DFT results

* S7Sn4Te (space group R3m, rhombohedral), In on the Sn site (next to 6 S), substituted fraction x = 1/8: MACE-MPA-0 (machine-learned potential) substitutional energy -0.13 eV
* Mg2SnSiN4 (space group I-4), Bi substituting for Mg (site 1 of 2), 1 in 8: SevenNet-0+D3(BJ) (machine-learned potential) substitutional energy 3.77 eV
* Au4PbBi (space group I-4m2), Sn substituting for Bi, under -0.8% of biaxial strain in the (001) plane, 1 in 4: PET-OMat-S (machine-learned potential) substitutional energy 0.06 eV
* Ge2O6Sn (space group C2/c, monoclinic), Bi on the Sn site, substituted fraction x = 1/4: PBEsol substitutional energy 2.43 eV